Compound	Symmetry	System	Functional	Remark	Result
Na3As-type sodium antimonide	-	-1.2% equibiaxial strain in (112̄0)	PBEsol	-	energy relative to the unstrained cell 1.985 meV/atom; mean in-plane stress, positive in tension -0.607 GPa
ordered W₀.₅Mo₀.₅STe	-	sheet, +2% equibiaxial in-plane strain	Stillinger-Weber (force field)	-	energy relative to the unstrained cell 8.687 meV/atom; mean in-plane stress, positive in tension 2.040 N/m
tetragonal hafnium oxide	-	+1.6% axial strain in the [100] direction	PBEsol	-	energy relative to the unstrained cell 1.986 meV/atom; uniaxial stress, positive in tension 3.699 GPa
IrNi₃GeSi₃	Pm	+0.75% equibiaxial strain in (001)	PET-MAD-S 1.6 (machine-learned potential)	-	energy relative to the unstrained cell 1.160 meV/atom; mean in-plane stress, positive in tension 1.884 GPa
tetragonal tin monoxide	-	+3% equibiaxial strain in (001)	PBE	doubtful: it includes the strain energy of another functional's geometry	energy relative to the unstrained cell 5.339 meV/atom
AlBNP	P6̄m2	under uniaxial strain of +3% in the [112̄0] direction, other dimensions fixed	PET-OMat-S+D3(BJ) (machine-learned potential)	-	energy relative to the unstrained cell 16.35 meV/atom; uniaxial stress, positive in tension 11.99 GPa
ordered Cd₀.₂Zn₀.₈S	R3m	under +1.5% shear between [0001] and [11̄00]	Stillinger-Weber (force field)	-	energy relative to the unstrained cell 0.368 meV/atom; shear stress 0.382 GPa
MoSeTe	P6₃mc	(0001) in-plane biaxial strain of +1.5%, no out-of-plane cell relaxation	rev-vdW-DF2	-	energy relative to the unstrained cell 5.369 meV/atom; mean in-plane stress, positive in tension 2.560 GPa
WMoS4	P-6m2	+2.4% uniaxial strain along [11-20], other dimensions held	GFN1-xTB (tight binding)	-	energy relative to the unstrained cell 5.174 meV/atom; uniaxial stress, positive in tension 3.890 GPa
Ta₅NbC₆	Pmmm	+1.5% equibiaxial strain in (001)	PET-MAD-S 1.6 (machine-learned potential)	-	energy relative to the unstrained cell 7.090 meV/atom; mean in-plane stress, positive in tension 6.693 GPa
InTe	P63/mmc	-1.2% biaxial strain in the (0001) plane	PBEsol+D3(BJ)	-	energy relative to the unstrained cell 1.971 meV/atom; mean in-plane stress, positive in tension -0.871 GPa
AuAg₂PdIn	R3m	-3.6% equibiaxial strain in (0001)	MACE-MPA-0 (machine-learned potential)	-	energy relative to the unstrained cell 16.45 meV/atom; mean in-plane stress, positive in tension -4.328 GPa
CoFe	P3̄m1	(101̄0) in-plane biaxial strain of -1.5%, no out-of-plane cell relaxation	MACE-MPA-0 (machine-learned potential)	-	energy relative to the unstrained cell 4.987 meV/atom; mean in-plane stress, positive in tension -4.589 GPa
Ba₂CaOsO₆	Fm3̄m	-0.5% equibiaxial strain in (111)	PET-OMat-S (machine-learned potential)	not the ground state	energy relative to the unstrained cell 0.471 meV/atom; mean in-plane stress, positive in tension -0.978 GPa
WMoC	P3m1	-4.5% axial strain in the [11̄00] direction	PET-OMat-S (machine-learned potential)	-	energy relative to the unstrained cell 31.56 meV/atom; uniaxial stress, positive in tension -17.24 GPa
Pb₂SnTiO₆	P4mm	under uniaxial strain of +2.4% in the [110] direction, other dimensions fixed	PET-MAD-S 1.6 (machine-learned potential)	-	energy relative to the unstrained cell 5.424 meV/atom; uniaxial stress, positive in tension 5.250 GPa
SnBi₂Sb₂Te₇	P3m1	+1.6% equibiaxial strain in (0001)	rev-vdW-DF2	-	energy relative to the unstrained cell 3.261 meV/atom; mean in-plane stress, positive in tension 0.965 GPa
ordered Sn₀.₅Si₁.₅GeC	Pmm2	+1% equibiaxial strain in (001)	MACE-MPA-0 (machine-learned potential)	doubtful: it relaxed to a cell whose proportions differ from the given one's by over 8%	energy relative to the unstrained cell 1.071 meV/atom; mean in-plane stress, positive in tension 1.039 GPa
CaAgAs	P6̄2m	+1.6% equibiaxial strain in (0001)	PBE	-	energy relative to the unstrained cell 3.756 meV/atom; mean in-plane stress, positive in tension 1.722 GPa
ordered Ge₀.₅Si₀.₅SSe	C2	-0.5% axial strain in the [001] direction	LDA	-	energy relative to the unstrained cell 0.066 meV/atom; uniaxial stress, positive in tension -0.127 GPa
ordered W₀.₅Mo₀.₅SSe	P3m1	+1.5% equibiaxial strain in (0001)	vdW-DF-C09	doubtful: it includes the strain energy of another functional's geometry	energy relative to the unstrained cell 2.409 meV/atom
MnZn₂Te₃	Cm	+1.6% axial strain in the [100] direction	PET-OMat-S (machine-learned potential)	-	energy relative to the unstrained cell 1.073 meV/atom; uniaxial stress, positive in tension 0.715 GPa
YInSc₅N₇	Cm	+1% equibiaxial strain in (001)	PET-OMAD-S (machine-learned potential)	-	energy relative to the unstrained cell 2.869 meV/atom; mean in-plane stress, positive in tension 3.852 GPa
CaLaAlO₄	I4mm	+1% equibiaxial strain in (110)	PBE	-	energy relative to the unstrained cell 2.082 meV/atom; mean in-plane stress, positive in tension 2.899 GPa
B1 zinc oxide	-	-1% equibiaxial strain in (111)	SevenNet-l3i5 (machine-learned potential)	-	energy relative to the unstrained cell 1.857 meV/atom; mean in-plane stress, positive in tension -2.945 GPa
Ga2AlP2N	P3m1	-1% biaxial strain in the (11-20) plane	MACE-MPA-0+D3(BJ) (machine-learned potential)	-	energy relative to the unstrained cell 1.943 meV/atom; mean in-plane stress, positive in tension -1.853 GPa
ordered MoS₁.₅Te₀.₅	P6̄m2	+2% equibiaxial strain in (0001)	PBE+D3(BJ)	-	energy relative to the unstrained cell 10.55 meV/atom; mean in-plane stress, positive in tension 4.602 GPa
Bi2Sb2S3Te3	Cm	-2% biaxial strain in the (010) plane	MACE-MPA-0+D3(BJ) (machine-learned potential)	-	energy relative to the unstrained cell 4.444 meV/atom; mean in-plane stress, positive in tension -1.291 GPa
ScBa₂NbO₆	P4/mmm	-1.6% equibiaxial strain in (001)	PBE	-	energy relative to the unstrained cell 7.612 meV/atom; mean in-plane stress, positive in tension -5.509 GPa
Sb2SeTe2	R3m	-1.6% biaxial strain in the (0001) plane	PBE+D4	-	energy relative to the unstrained cell 3.846 meV/atom; mean in-plane stress, positive in tension -1.313 GPa
GeSi2N4	Pm	+1.12% shear strain between [001] and [010]	PET-MAD-S 1.6 (machine-learned potential)	-	energy relative to the unstrained cell 0.409 meV/atom; shear stress 1.058 GPa
zinc germanium nitride	R3m	+1.6% equibiaxial strain in (0001)	PET-OMAD-S (machine-learned potential)	-	energy relative to the unstrained cell 6.159 meV/atom; mean in-plane stress, positive in tension 5.265 GPa